Relaxed structures from a DFT study of these cases:
- an O vacancy with added H near the interface of SiO2 on GaN(1-100)
- an O vacancy near the interface of SiO2 on GaN(1-100)

They can include metastable forms and reference structures, such as a clean host or a free molecule. Learned potentials proposed many of the starting structures, and made any amorphous part.

A periodic cell (Ga80H5N80O69Si35, charge +3), relaxed in r2SCAN:
269
Lattice="12.7344 0 0 0 10.3688 0 -0.7418 0.9081 25.2844" pbc="T T T"
N 10.907 4.705 0.425
Ga 10.921 2.733 0.585
N 4.591 4.827 0.641
Ga 10.953 7.938 0.626
Ga 1.407 8.049 0.592
N 10.871 9.893 0.63
N 1.479 10.038 0.6
Ga 1.425 2.8 0.684
N 7.728 4.625 0.715
N 1.415 4.751 0.671
Ga 7.754 8.015 0.691
Ga 4.611 2.874 0.798
Ga 4.561 8.047 0.774
N 4.635 10.003 0.824
Ga 7.747 2.704 0.935
N 7.714 9.977 0.908
Ga 12.537 0.243 1.479
Ga 9.358 5.372 1.542
Ga 12.5 5.432 1.455
N 12.528 2.193 1.575
Ga 2.988 5.484 1.585
N 9.366 7.318 1.625
N 12.564 7.381 1.587
Ga 9.366 0.213 1.708
Ga 3.003 0.28 1.682
N 3 2.231 1.691
N 9.422 2.159 1.724
Ga 6.183 5.429 1.651
N 2.934 7.424 1.673
N 6.168 7.369 1.684
Ga 6.163 0.264 1.828
N 6.131 2.204 1.838
Ga 12.536 2.831 3.402
N 3.002 4.818 3.443
N 9.378 4.783 3.427
N 12.537 4.795 3.354
Ga 9.379 7.983 3.45
Ga 12.558 8.019 3.41
N 12.555 9.981 3.379
Ga 9.397 2.829 3.507
Ga 2.996 2.861 3.495
N 6.184 4.809 3.506
Ga 2.969 8.035 3.489
Ga 6.183 8.01 3.509
N 9.38 9.939 3.528
N 2.994 9.99 3.508
Ga 6.178 2.859 3.599
N 6.176 9.956 3.618
Ga 1.383 5.444 4.317
Ga 10.976 5.434 4.324
Ga 7.799 0.241 4.442
Ga 10.991 0.236 4.367
Ga 1.38 0.262 4.356
Ga 4.569 0.26 4.449
N 1.384 2.218 4.387
N 10.988 2.192 4.416
Ga 7.802 5.437 4.379
Ga 4.581 5.457 4.383
N 1.383 7.392 4.424
N 4.566 7.4 4.437
N 7.792 7.381 4.424
N 10.987 7.382 4.397
N 4.565 2.213 4.469
N 7.804 2.2 4.457
Ga 10.967 2.843 6.221
Ga 1.399 2.85 6.203
N 1.411 4.811 6.21
N 7.81 4.809 6.245
N 10.978 4.801 6.206
Ga 1.41 8.043 6.238
Ga 7.799 8.037 6.241
Ga 10.986 8.035 6.218
N 1.407 9.994 6.228
N 10.986 9.985 6.238
Ga 4.596 2.857 6.265
Ga 7.805 2.854 6.261
N 4.611 4.813 6.251
Ga 4.592 8.045 6.255
N 4.584 9.991 6.292
N 7.796 9.985 6.289
Ga -0.17 0.258 7.144
Ga -0.185 5.456 7.092
Ga 3.015 5.463 7.087
Ga 6.219 5.461 7.133
Ga 9.405 5.452 7.139
Ga 2.987 0.265 7.153
Ga 6.192 0.268 7.159
Ga 9.397 0.265 7.155
N -0.182 2.214 7.158
N 2.986 2.221 7.161
N 6.203 2.225 7.183
N 9.39 2.221 7.204
N -0.156 7.399 7.224
N 2.991 7.407 7.229
N 6.19 7.409 7.182
N 9.406 7.402 7.17
Ga -0.206 2.847 8.954
Ga 3.016 2.851 8.957
Ga 6.221 2.881 8.987
Ga 9.375 2.871 9.022
N -0.16 4.811 9.02
N 3.04 4.818 9.005
N 6.24 4.838 9.003
N 9.437 4.823 9.008
Ga -0.163 8.062 9.044
Ga 6.21 8.069 8.994
Ga 9.413 8.065 8.977
N -0.157 9.998 9.014
N 3.004 10.009 9.021
N 6.191 10.013 9.01
N 9.39 10.016 9.016
Ga 3.038 8.075 9.054
Ga 1.442 5.572 9.622
N 1.396 2.224 9.85
N 4.614 2.236 9.881
Ga 4.658 5.503 9.863
Ga 7.851 5.468 9.897
N 7.82 7.419 9.887
Ga 1.425 10.595 9.945
Ga 4.606 10.643 9.923
Ga 10.982 10.642 9.917
Ga 7.778 10.681 9.896
N 10.973 2.238 9.957
N 7.773 2.268 9.999
Ga 10.995 5.465 9.959
N 4.612 7.444 10.01
N 11.001 7.408 9.971
N 1.461 7.395 10.132
Ga 1.363 2.759 11.621
Ga 4.596 2.866 11.665
N 4.693 4.852 11.704
Ga 7.838 8.134 11.653
N 10.989 9.99 11.748
N 7.751 10.077 11.725
Ga 10.959 2.889 11.767
N 7.912 4.837 11.767
N 11.07 4.848 11.841
Ga 11.015 8.043 11.78
Ga 4.685 8.145 11.837
N 1.435 9.977 11.8
N 4.593 10.056 11.777
Ga 7.734 2.897 11.854
Ga 1.453 8.067 12.04
N 2.971 2.198 12.492
Ga 6.318 5.517 12.602
Ga 3.238 5.624 12.591
N 6.322 7.443 12.629
Ga 9.373 10.642 12.619
N -0.166 2.184 12.661
N 9.367 2.214 12.676
N 1.712 4.525 12.7
Ga 9.436 5.513 12.741
N 9.382 7.466 12.677
Ga -0.181 10.565 12.725
Ga 3.019 10.629 12.796
Ga 6.176 10.658 12.764
N 6.06 2.287 12.858
Ga -0.098 5.398 12.941
N -0.164 7.339 12.935
N 3.187 7.447 13.115
H 9.408 2.472 13.663
Si 2.598 3.244 13.797
O 6.418 4.635 14.18
O 9.232 9.824 14.217
Si -0.099 2.799 14.301
Si 5.653 3.251 14.34
Si 6.428 8.035 14.302
Si 9.277 8.233 14.291
O -0.163 9.64 14.299
O 6.14 9.608 14.261
H 2.949 10.384 14.293
O 4.018 3.706 14.388
O 12.154 4.351 14.392
Si 12.211 8.106 14.547
H 10.731 4.719 14.631
O 9.731 4.96 14.684
O 1.463 2.716 14.796
Si 3.675 7.466 14.921
O 7.891 7.634 14.908
O 5.263 7.123 14.963
O 10.663 7.763 14.957
O 11.608 1.842 15.062
O 5.91 2.419 15.684
O 2.908 6.273 15.718
O 0.238 7.356 15.735
O 3.604 8.871 15.713
O 7.92 3.858 16.244
Si 9.345 4.542 16.32
Si 11.302 2.092 16.645
O 10.499 3.494 16.688
Si 6.997 2.693 16.876
O 7.878 1.369 17.091
O 10.446 0.88 17.232
O 0.01 2.279 17.309
Si 3.813 9.055 17.345
O 9.352 5.706 17.392
Si 2.769 6.239 17.394
Si 0.065 7.444 17.376
O 0.284 9.01 17.703
O 2.674 10.142 17.716
O 1.223 6.41 17.836
O 3.604 7.532 17.889
O 3.359 4.891 18.037
O 11.399 7.038 18.028
O 5.209 9.525 18.014
Si 9.082 1.021 18.115
O 6.365 3.185 18.256
Si 1.363 9.794 18.613
Si 10.032 6.462 18.673
O 8.801 10.015 18.826
Si 0.408 2.275 18.89
O 1.65 3.234 19.095
O 8.913 7.514 19.131
O 9.313 2.239 19.165
O 0.759 0.75 19.283
Si 3.045 3.955 19.349
Si 5.772 2.565 19.642
O 4.189 2.846 19.561
Si 5.573 9.826 19.603
O 6.071 0.99 19.696
O 11.87 2.832 19.69
O 1.852 8.73 19.698
Si 8.447 8.859 19.883
O 10.406 5.578 19.979
O 6.829 8.904 20.099
Si 10.471 2.333 20.325
O 4.221 9.68 20.499
O 2.926 4.824 20.697
O 10.72 0.84 20.841
O 6.48 3.232 20.932
Si 2.926 8.765 20.903
O 3.535 7.314 21.101
O 8.125 5.297 21.172
O 5.417 5.582 21.191
O 9.348 9.037 21.231
O 9.998 3.421 21.411
Si 9.719 5.019 21.353
Si 3.852 5.828 21.546
Si 6.692 4.683 21.616
O 12.019 9.008 21.747
Si 10.641 9.884 21.765
O 2.011 9.202 22.136
O 10.322 5.678 22.735
Si 0.529 9.32 22.783
O 3.478 5.689 23.13
O 0.287 10.908 23.116
O 6.718 4.672 23.232
O 10.517 10.443 23.268
O 2.633 0.885 23.842
O 8.217 11.038 23.823
O 5.436 11.06 23.886
O 8.277 6.63 23.959
Si 9.882 6.453 24.104
O 5.619 6.818 24.118
O 0.515 8.45 24.142
Si 9.751 1.046 24.267
Si 1.103 1.3 24.253
Si 6.907 5.88 24.272
O 10.098 2.611 24.355
O 0.81 2.866 24.368
Si 4.03 6.585 24.356
O 10.465 7.912 24.351
Si 6.867 1.161 24.544
Si 4.038 1.296 24.493
O 4.09 2.891 24.543
O 3.442 8.059 24.511
H 7.046 8.718 24.47
O 6.962 2.732 24.672
H 0.708 5.991 24.986

A periodic cell (Ga80H5N80O69Si35, charge +3), relaxed in r2SCAN:
269
Lattice="12.7344 0 0 0 10.3688 0 -0.7418 0.9081 25.2844" pbc="T T T"
N 10.901 4.704 0.419
Ga 10.92 2.73 0.579
N 4.584 4.833 0.637
Ga 10.951 7.936 0.629
Ga 1.406 8.045 0.594
N 10.871 9.889 0.624
N 1.479 10.034 0.601
Ga 1.423 2.797 0.682
N 7.721 4.628 0.718
N 1.412 4.749 0.672
Ga 7.752 8.019 0.694
Ga 4.608 2.878 0.798
Ga 4.559 8.054 0.786
N 4.634 10.009 0.828
Ga 7.745 2.707 0.934
N 7.712 9.982 0.908
Ga 12.536 0.24 1.476
Ga 9.354 5.371 1.542
Ga 12.496 5.428 1.454
N 12.526 2.19 1.573
Ga 2.983 5.483 1.588
N 9.363 7.317 1.628
N 12.562 7.378 1.589
Ga 9.367 0.213 1.705
Ga 3.001 0.281 1.685
N 2.998 2.232 1.692
N 9.421 2.159 1.722
Ga 6.177 5.432 1.653
N 2.931 7.423 1.68
N 6.167 7.372 1.689
Ga 6.163 0.267 1.83
N 6.129 2.207 1.837
Ga 12.535 2.828 3.402
N 3.001 4.816 3.448
N 9.377 4.781 3.429
N 12.536 4.792 3.356
Ga 12.557 8.015 3.412
N 12.554 9.978 3.379
Ga 9.398 2.827 3.506
Ga 2.995 2.859 3.496
N 6.182 4.809 3.509
Ga 2.967 8.034 3.495
Ga 6.183 8.009 3.514
Ga 9.379 7.981 3.453
N 9.381 9.937 3.526
N 2.994 9.988 3.511
Ga 6.177 2.859 3.6
N 6.176 9.957 3.62
Ga 1.382 5.44 4.322
Ga 10.975 5.431 4.327
Ga 7.801 0.239 4.442
Ga 10.991 0.232 4.367
Ga 1.379 0.258 4.358
N 1.383 2.215 4.389
N 10.987 2.188 4.416
Ga 7.801 5.435 4.382
Ga 4.58 5.455 4.388
N 1.382 7.388 4.429
N 4.565 7.398 4.442
N 7.791 7.378 4.428
N 10.987 7.378 4.4
Ga 4.569 0.257 4.451
N 4.565 2.211 4.471
N 7.805 2.198 4.458
Ga 1.399 2.845 6.205
Ga 10.968 2.838 6.222
N 1.413 4.806 6.217
N 10.977 4.797 6.21
Ga 1.41 8.038 6.243
Ga 7.801 8.032 6.245
Ga 10.987 8.03 6.221
N 1.408 9.989 6.23
N 10.987 9.98 6.24
Ga 4.598 2.853 6.266
Ga 7.807 2.85 6.261
N 4.611 4.809 6.258
N 7.81 4.805 6.25
Ga 4.592 8.041 6.261
N 4.586 9.987 6.294
N 7.799 9.981 6.29
Ga 9.406 5.447 7.147
Ga -0.186 5.45 7.099
Ga 3.016 5.458 7.096
Ga 6.22 5.457 7.14
Ga -0.169 10.621 7.148
Ga 2.987 0.259 7.154
Ga 6.196 0.263 7.159
Ga 9.4 0.259 7.159
N -0.183 2.208 7.159
N 2.988 2.216 7.162
N 6.205 2.221 7.184
N 9.391 2.216 7.208
N -0.156 7.393 7.227
N 2.992 7.401 7.236
N 6.191 7.404 7.188
N 9.407 7.397 7.175
Ga -0.208 2.84 8.956
Ga 3.015 2.844 8.958
Ga 6.227 2.877 8.985
Ga 9.384 2.865 9.026
N -0.161 4.804 9.022
N 3.044 4.81 9.025
N 6.241 4.833 9.013
N 9.438 4.817 9.018
Ga -0.164 8.054 9.049
Ga 6.215 8.062 9
Ga 9.419 8.056 8.983
N -0.155 9.99 9.017
N 3.007 10.001 9.022
N 6.196 10.007 9.011
N 9.396 10.009 9.02
Ga 3.037 8.066 9.061
Ga 1.437 5.562 9.631
N 1.398 2.214 9.845
N 4.62 2.231 9.878
Ga 4.663 5.495 9.877
Ga 7.857 5.46 9.909
N 7.822 7.412 9.894
Ga 1.427 10.584 9.948
Ga 4.609 10.635 9.916
Ga 10.987 10.635 9.928
Ga 7.785 10.674 9.895
N 10.975 2.23 9.964
N 7.775 2.261 10.002
Ga 10.998 5.457 9.981
N 4.614 7.432 10.02
N 11.003 7.4 9.975
N 1.464 7.386 10.136
Ga 1.355 2.749 11.617
Ga 4.589 2.859 11.654
Ga 7.862 8.132 11.657
N 7.761 10.077 11.726
Ga 7.763 2.894 11.845
Ga 10.971 2.887 11.782
N 4.712 4.847 11.752
N 7.907 4.831 11.786
N 11.068 4.836 11.844
Ga 11.016 8.029 11.79
Ga 4.681 8.139 11.841
N 1.441 9.96 11.801
N 4.599 10.048 11.768
N 10.998 9.98 11.758
Ga 1.436 8.051 12.047
N 2.976 2.186 12.474
Ga 6.339 5.541 12.573
Ga 3.221 5.624 12.595
N 6.332 7.45 12.639
Ga 9.387 10.638 12.632
N -0.156 2.163 12.656
N 9.373 2.208 12.686
N 1.723 4.508 12.724
N 9.386 7.472 12.679
Ga -0.173 10.553 12.74
Ga 6.184 10.636 12.741
Ga 9.461 5.496 12.814
Ga 3.019 10.617 12.789
N 6.051 2.273 12.867
N -0.168 7.308 12.938
Ga -0.146 5.362 13.016
N 3.198 7.441 13.127
H 9.428 2.489 13.669
Si 2.579 3.218 13.785
O 6.361 4.58 14.25
O 9.224 9.823 14.225
Si -0.089 2.773 14.312
Si 5.58 3.11 14.348
Si 6.435 8.056 14.309
Si 9.286 8.228 14.295
O -0.107 9.6 14.295
O 6.12 9.621 14.26
H 2.985 10.388 14.289
O 4.011 3.638 14.41
O 12.176 4.297 14.425
Si 12.225 8.076 14.549
O 9.347 5.111 14.59
O 1.485 2.64 14.789
Si 3.695 7.46 14.928
O 7.886 7.664 14.927
O 11.665 1.743 15.048
O 5.289 7.108 14.962
O 10.673 7.781 14.968
H 6.992 4.676 15.052
O 5.93 2.4 15.723
O 2.951 6.271 15.749
O 0.244 7.287 15.719
O 3.642 8.872 15.704
Si 9.285 4.637 16.128
O 7.719 4.11 16.275
O 10.181 3.341 16.404
Si 11.21 2.123 16.563
Si 7.004 2.779 16.917
O 7.978 1.524 17.057
O 10.499 0.869 17.26
O -0.173 2.592 17.285
O 9.493 5.674 17.322
Si 3.837 9.089 17.334
Si 2.806 6.263 17.427
Si 0.099 7.436 17.358
O 0.346 9.015 17.59
O 2.712 10.198 17.671
O 1.258 6.418 17.853
O 3.609 7.582 17.906
O 5.233 9.554 18.006
Si 9.127 1.07 18.112
O 3.428 4.941 18.093
O 11.455 7.074 18.074
O 6.356 3.181 18.307
Si 1.357 9.869 18.512
Si 10.063 6.462 18.627
Si 0.349 2.4 18.814
O 8.739 10.072 18.792
O 1.642 3.294 18.997
O 8.937 7.54 19.029
O 0.68 0.841 19.053
O 9.371 2.276 19.168
Si 3.05 3.942 19.344
O 4.151 2.78 19.517
Si 5.588 9.804 19.608
O 6.066 0.974 19.75
Si 5.735 2.541 19.674
O 1.802 8.874 19.675
O 11.911 2.897 19.784
Si 8.464 8.865 19.821
O 10.366 5.589 19.963
O 6.849 8.877 20.073
Si 10.5 2.363 20.355
O 4.239 9.607 20.498
O 2.947 4.72 20.745
O 10.743 0.858 20.842
Si 2.887 8.757 20.861
O 6.392 3.255 20.963
O 3.378 7.248 20.965
O 8.089 5.298 21.163
O 5.393 5.647 21.199
O 9.378 9.038 21.161
Si 9.688 5.035 21.341
O 9.974 3.438 21.43
Si 3.811 5.829 21.528
Si 6.649 4.713 21.619
O 12.026 9.004 21.742
Si 10.652 9.886 21.743
O 2.017 9.165 22.139
O 10.297 5.7 22.718
Si 0.534 9.304 22.783
O 3.455 5.744 23.118
O 0.291 10.893 23.117
O 6.683 4.691 23.235
O 10.504 10.432 23.25
O 2.634 0.881 23.841
O 8.214 11.038 23.822
O 5.435 11.066 23.888
O 8.265 6.635 23.963
Si 9.871 6.458 24.099
O 5.61 6.838 24.131
O 0.511 8.44 24.146
Si 9.752 1.038 24.259
Si 1.103 1.293 24.253
Si 6.893 5.892 24.278
O 10.105 2.602 24.351
O 0.808 2.858 24.368
Si 4.02 6.607 24.358
O 10.457 7.914 24.352
Si 6.867 1.167 24.543
Si 4.036 1.298 24.494
O 4.084 2.894 24.543
O 3.435 8.08 24.52
H 7.048 8.725 24.473
O 6.965 2.738 24.667
H 0.706 5.991 24.988

A periodic cell (Ga80H5N80O69Si35, charge +3), relaxed in r2SCAN:
269
Lattice="12.7344 0 0 0 10.3688 0 -0.7418 0.9081 25.2844" pbc="T T T"
N 10.904 4.702 0.408
Ga 10.923 2.731 0.575
N 4.589 4.83 0.639
Ga 10.954 7.934 0.617
Ga 1.408 8.048 0.59
N 10.874 9.889 0.623
N 1.482 10.036 0.597
Ga 1.426 2.798 0.678
N 7.724 4.628 0.71
N 1.416 4.751 0.666
Ga 7.755 8.018 0.688
Ga 4.612 2.876 0.796
Ga 4.561 8.05 0.775
N 4.637 10.006 0.823
Ga 7.749 2.707 0.931
N 7.715 9.98 0.905
Ga 12.498 5.43 1.444
Ga 12.538 0.242 1.473
Ga 9.358 5.372 1.532
N 12.53 2.193 1.57
Ga 6.182 5.432 1.648
Ga 2.986 5.485 1.583
N 9.367 7.318 1.62
N 12.564 7.38 1.582
Ga 9.37 0.214 1.702
Ga 3.005 0.282 1.68
N 3.001 2.233 1.689
N 9.425 2.16 1.72
N 2.934 7.425 1.674
N 6.169 7.373 1.683
Ga 6.166 0.267 1.825
N 6.133 2.207 1.835
N 12.539 4.797 3.348
Ga 12.539 2.834 3.398
N 3.004 4.821 3.443
N 9.381 4.786 3.42
Ga 9.383 7.986 3.445
Ga 12.56 8.02 3.405
N 12.559 9.983 3.376
Ga 9.402 2.832 3.503
Ga 2.999 2.864 3.492
N 6.186 4.813 3.504
Ga 2.971 8.039 3.489
Ga 6.186 8.014 3.507
N 9.385 9.942 3.524
N 2.998 9.994 3.507
Ga 6.181 2.863 3.596
N 6.179 9.961 3.617
Ga 1.384 5.447 4.314
Ga 10.978 5.437 4.319
Ga 7.804 0.245 4.439
Ga 10.995 0.239 4.364
Ga 1.383 0.266 4.355
Ga 4.573 0.264 4.447
N 1.387 2.222 4.387
N 10.992 2.195 4.414
Ga 7.806 5.441 4.375
Ga 4.584 5.461 4.381
N 1.385 7.396 4.424
N 4.568 7.405 4.437
N 7.795 7.385 4.422
N 10.99 7.385 4.395
N 4.569 2.218 4.468
N 7.808 2.204 4.455
Ga 10.975 2.848 6.219
Ga 1.405 2.857 6.203
N 1.415 4.817 6.209
N 7.815 4.815 6.242
N 10.981 4.807 6.202
Ga 1.414 8.049 6.238
Ga 7.805 8.043 6.239
Ga 10.991 8.04 6.216
N 1.413 10 6.229
N 10.993 9.99 6.238
Ga 4.602 2.864 6.262
Ga 7.811 2.86 6.258
N 4.615 4.82 6.25
Ga 4.597 8.052 6.255
N 4.59 9.998 6.292
N 7.803 9.992 6.288
Ga -0.163 0.264 7.146
Ga -0.184 5.462 7.092
Ga 3.019 5.471 7.083
Ga 6.225 5.47 7.13
Ga 9.41 5.459 7.14
Ga 2.993 0.272 7.152
Ga 6.199 0.275 7.157
Ga 9.405 0.271 7.155
N -0.174 2.22 7.163
N 2.994 2.229 7.164
N 6.208 2.233 7.182
N 9.397 2.227 7.201
N -0.151 7.405 7.225
N 2.996 7.415 7.231
N 6.194 7.417 7.184
N 9.411 7.409 7.169
Ga -0.197 2.856 8.959
Ga 3.027 2.863 8.958
Ga 6.231 2.893 8.983
Ga 9.391 2.881 9.017
N -0.16 4.82 9.017
N 3.043 4.829 9.008
N 6.246 4.848 9
N 9.441 4.832 9.008
Ga -0.163 8.071 9.046
Ga 6.221 8.079 8.996
Ga 9.421 8.072 8.978
N -0.146 10.007 9.019
N 3.014 10.019 9.022
N 6.199 10.024 9.011
N 9.402 10.025 9.017
Ga 3.044 8.085 9.056
Ga 1.437 5.585 9.611
N 1.415 2.232 9.859
N 4.625 2.249 9.893
Ga 4.667 5.515 9.852
Ga 7.859 5.48 9.905
N 7.826 7.431 9.89
Ga 1.436 10.599 9.95
Ga 4.615 10.654 9.922
Ga 7.79 10.688 9.895
Ga 10.992 10.651 9.926
N 10.983 2.246 9.958
N 7.783 2.275 9.99
Ga 10.994 5.474 9.976
N 11.005 7.418 9.971
N 4.618 7.454 10.017
N 1.471 7.405 10.139
Ga 1.371 2.754 11.629
Ga 4.611 2.896 11.666
N 4.688 4.869 11.71
Ga 7.862 8.14 11.662
N 7.767 10.09 11.725
Ga 7.782 2.927 11.823
Ga 10.974 2.91 11.771
N 7.903 4.856 11.765
N 11.056 4.857 11.836
Ga 11.009 8.045 11.787
Ga 4.696 8.163 11.841
N 1.457 9.998 11.812
N 11.004 9.998 11.756
N 4.601 10.076 11.778
Ga 1.435 8.084 12.047
Ga 3.197 5.662 12.505
N 3.017 2.244 12.551
Ga 6.326 5.545 12.593
N 6.33 7.468 12.638
Ga 9.391 10.658 12.63
N -0.152 2.184 12.658
N 9.38 2.228 12.673
N 1.705 4.543 12.727
N 9.388 7.486 12.685
Ga -0.173 10.573 12.743
Ga 9.434 5.502 12.837
Ga 3.038 10.644 12.819
Ga 6.197 10.651 12.751
N 6.082 2.29 12.867
N -0.17 7.338 12.928
Ga -0.179 5.394 13.005
N 3.191 7.446 13.125
H 9.43 2.524 13.651
Si 2.503 3.286 13.794
O 6.295 4.676 14.194
O 9.24 9.846 14.223
Si -0.131 2.799 14.313
Si 5.801 3.194 14.341
Si 6.443 8.069 14.31
Si 9.294 8.25 14.299
O -0.09 9.622 14.299
O 6.116 9.636 14.265
H 2.992 10.396 14.315
O 12.174 4.331 14.418
Si 12.233 8.098 14.544
O 3.932 3.746 14.56
O 9.399 5.065 14.59
O 1.446 2.68 14.812
Si 3.694 7.432 14.916
O 7.895 7.694 14.929
O 11.615 1.769 15.03
O 5.287 7.149 14.976
O 10.686 7.807 14.971
H 3.86 4.45 15.256
O 5.907 2.401 15.708
O 3.041 6.148 15.736
O 0.27 7.292 15.695
O 3.54 8.811 15.727
Si 9.265 4.607 16.133
O 7.79 3.97 16.318
O 10.29 3.412 16.491
Si 11.209 2.112 16.576
Si 6.998 2.728 16.928
O 7.894 1.411 17.091
O 10.453 0.862 17.231
O -0.12 2.441 17.279
O 9.424 5.702 17.294
Si 0.09 7.395 17.338
Si 2.811 6.199 17.431
Si 3.809 9.035 17.351
O 0.325 8.968 17.616
O 2.692 10.143 17.711
O 1.257 6.364 17.802
O 3.612 7.512 17.907
O 11.451 7.005 18.041
O 5.214 9.502 18
Si 9.092 1.026 18.11
O 3.406 4.853 18.075
O 6.296 3.136 18.297
Si 10.043 6.425 18.604
Si 1.34 9.802 18.552
Si 0.345 2.315 18.83
O 8.772 10.026 18.818
O 1.629 3.224 19.027
O 0.679 0.766 19.136
O 8.946 7.51 19.062
O 9.327 2.24 19.163
Si 3.03 3.89 19.367
O 4.137 2.746 19.583
Si 5.581 9.767 19.6
O 6.058 0.935 19.743
Si 5.729 2.502 19.683
O 11.876 2.847 19.742
O 1.801 8.775 19.683
Si 8.464 8.83 19.844
O 10.36 5.543 19.935
O 6.842 8.844 20.071
Si 10.466 2.333 20.337
O 4.226 9.585 20.485
O 2.91 4.728 20.732
O 10.713 0.834 20.842
Si 2.888 8.729 20.874
O 6.415 3.209 20.963
O 3.409 7.236 21.02
O 8.084 5.276 21.152
O 5.379 5.581 21.188
O 9.36 9.009 21.197
Si 9.685 5.012 21.323
O 9.966 3.414 21.419
Si 3.808 5.793 21.54
Si 6.653 4.674 21.613
O 12.021 8.999 21.743
Si 10.637 9.869 21.752
O 2.011 9.175 22.133
O 10.293 5.687 22.7
Si 0.528 9.308 22.78
O 3.457 5.702 23.13
O 0.29 10.897 23.113
O 6.69 4.676 23.229
O 10.509 10.425 23.258
O 2.637 0.882 23.836
O 8.217 11.037 23.818
O 5.438 11.064 23.884
O 8.266 6.629 23.951
Si 9.872 6.45 24.082
O 5.609 6.825 24.114
O 0.511 8.443 24.143
Si 1.105 1.294 24.248
Si 9.754 1.038 24.258
O 10.108 2.602 24.348
Si 6.895 5.883 24.266
O 10.459 7.906 24.341
O 0.813 2.861 24.364
Si 4.022 6.591 24.354
Si 6.87 1.165 24.54
Si 4.039 1.297 24.491
O 4.088 2.893 24.541
O 3.435 8.065 24.512
H 7.044 8.719 24.467
O 6.969 2.735 24.668
H 0.711 5.992 24.982
